Q: What does rev-vdW-DF2 give for loss of one H atom from adsorbed N(CH3)2 to the surface, forming CH3NCH2* and H*, on Si-terminated TiSi2 (C54) (111) (remark: not checked against measurements)?
A: The reaction energy (each species adsorbed separately) is 0.12 eV.

Task: estimate the LAK result for RbAu4In2 (No. 140) (structure optimized with r2SCAN).
Answer: mean Fermi velocity 9.04 ×10⁵ m/s

Q: What does rev-vdW-DF2 give for the reaction BN(C(CH3)(NCH(CH3)2))(CH(CH3)2)* → iPr-amd* + B* on Co(0001) (iPr-amd: N,N'-diisopropylacetamidinate) (remark: not checked against measurements)?
A: The reaction energy (each species adsorbed separately) is 1.26 eV.

Task: estimate the a collision-limit estimate on CCSD(T)//PBE0-D3(BJ) result for the gas-phase reaction GeMe2(NMe2)2 → GeMe(NMe2)2 + Me (remark: not checked against measurements).
Answer: log10 of an upper bound on the high-pressure rate constant in s⁻¹ (200 °C) -17.2, log10 of an upper bound on the high-pressure rate constant in s⁻¹ (300 °C) -10.9 and log10 of an upper bound on the high-pressure rate constant in s⁻¹ (400 °C) -6.5

Q: What does PBEsol at r2SCAN's lattice give for Mg substituting for Si (Mg_Si) in 4H-SiC (4H polytype, charge -2, C3v symmetry, local vibrational mode: the highest of 4, mostly of atoms other than the defect's Mg, 2-fold degenerate) (remark: may lie within the host's longitudinal optical band)?
A: The harmonic wavenumber is 952 cm-1.

Q: What does non-spin-polarized r2SCAN+rVV10//rev-vdW-DF2 in VASP give for the reaction CH3C(CH2)CHC(CH3)CH2O* → dmpd* + O* on Ru(0001) (dmpd: 2,4-dimethylpentadienyl) (remark: the same calculation in rev-vdW-DF2 missed its lab check; these minima needn't be the lowest)?
A: The forward barrier from the local minimum just before the transition state is 0.699 eV and the reverse barrier from the local minimum just after the transition state is 1.625 eV.

Task: estimate the DFT-r2SCAN result for a pair made of C substituting for N and Ge substituting for Si (C_N–Ge_Si) in beta-Si3N4 (No. 176) (C1-symmetric defect with net charge +1).
Answer: bond length C-N (at the defect) 1.687 Å and net spin moment 0 μB

Q: What does PW6B95-D3(BJ)//ωB97X-D3(BJ) give for the reactant complex of the gas-phase addition MoO2I2 + N2H4 → MoO(NH2NH)(OH)I2 (singlet) (remark: not checked against measurements)?
A: The enthalpy at 298 K relative to the separated reactants is -72.7 kJ/mol.

Q: What does CCSD(T)//PBE0-D3(BJ) give for the gas-phase reaction Ba(NEtMe)2 → BaH(NEtMe) + MeN=CHMe (remark: not checked against measurements)?
A: The reaction enthalpy at 298 K is 153.9 kJ/mol.

Task: estimate the DFT-r2SCAN result for O vacancy in amorphous In–Ga–Zn–O with a cation ratio In:Ga:Zn of 3:1:2 (averaged over all O with 2 In and 1 Ga nearest neighbours) (remark: a learned potential made the glass; not checked against measurements).
Answer: energy relative to the average O site (charge +2) 0.16 eV

Q: What does r2SCAN+rVV10 give for aniline adsorbed on clean Mo(110) (associative (non-dissociative) adsorption at 0.89 nm⁻²)?
A: The net Bader charge on the adsorbate is -0.97 e and the work function change on adsorption is -1.18 eV.

Q: What does DFT-HSE06 give for C on Ti's site in cubic SrTiO3 (Pm-3m) (remark: the carriers may be the host's own; a charge may not be stable)?
A: The highest stable charge is 4 e.